Calculations on Mn substituting for Sc at the Σ11 (113)[1$\bar{1}$0] symmetric tilt grain boundary of L1₂ Al$_3$Sc (0.9 solute atoms per nm²) with RPBE (remark: not checked against measurements) yield a segregation energy from the same sort of site in bulk Al$_3$Sc (negative if bound) at the most stable site of -0.61 eV.